Computed values

Task: estimate the SCAN+rVV10 result for Sr4ZnAl in P4/mmm (remark: doubtful).
Answer: density of states within about 0.2 eV of the Fermi level 0.742 states/eV per atom

Task: estimate the WC result for BaLaPd2 in P4/mmm.
Answer: density of states within about 0.2 eV of the Fermi level 0.560 states/eV per atom and mean Fermi velocity 4.616 10⁵ m/s

Q: What does DFT-HSE06 give for Ta2V2CN3 in Pmm2 (remark: doubtful: the average over energy may be far from the value at the Fermi level itself, and can even change the other way)?
A: The density of states within about 0.2 eV of the Fermi level is 0.237 states/eV per atom.

Task: estimate the v2-sregTM result for BaSr3Zn2 in P4mm (+2% [001] uniaxial strain).
Answer: density of states within about 0.2 eV of the Fermi level 0.880 states/eV per atom

Q: What does PBEsol+SOC give for Mn2Ge2STe3 in R3m (remark: not the ground state; doubtful)?
A: The density of states within about 0.2 eV of the Fermi level is 0.213 states/eV per atom.

Task: estimate the DFT-r2SCAN result for YTaAs in I4/mmm ((001) plane strained biaxially by +1.5%).
Answer: density of states within about 0.2 eV of the Fermi level 0.578 states/eV per atom, energy relative to the unstrained cell 7.675 meV/atom and mean in-plane stress, positive in tension 3.846 GPa

Q: What does DFT-HSE06 give for SrPd2Ga3 in P6/mmm?
A: The density of states within about 0.2 eV of the Fermi level is 0.465 states/eV per atom.

Q: What does TASK give for tungsten monohydride in P6_3/mmc ((0001) plane strained biaxially by -4.5%)?
A: The density of states within about 0.2 eV of the Fermi level is 0.394 states/eV per atom and the mean Fermi velocity is 5.283 10⁵ m/s.

Q: What does HISS give for CoNiCuSn2 in P3m1 ((11-20) plane strained biaxially by +2%)?
A: The density of states within about 0.2 eV of the Fermi level is 0.358 states/eV per atom, the energy relative to the unstrained cell is 8.675 meV/atom and the mean in-plane stress, positive in tension is 4.367 GPa.

Task: estimate the DFT (LDA) result for TaAgCo2 in P4/mmm (on the lattice of TaAgAl2).
Answer: density of states within about 0.2 eV of the Fermi level 1.097 states/eV per atom and mean Fermi velocity 3.483 10⁵ m/s

Q: What does DFT-PBEsol give for La2PtNiZn4 in Amm2?
A: The density of states within about 0.2 eV of the Fermi level is 0.468 states/eV per atom, the shear modulus (Hill average) is 29.03 GPa, the Young's modulus (Hill average) is 78.08 GPa, the Poisson's ratio (Hill average) is 0.345, the longitudinal speed of sound in a polycrystal is 3.733 km/s and the transverse speed of sound in a polycrystal is 1.817 km/s.

Task: estimate the DFT-PBEsol result for Mo2VSi6 in C222 (in the Ti2VSi6 lattice).
Answer: density of states within about 0.2 eV of the Fermi level 0.319 states/eV per atom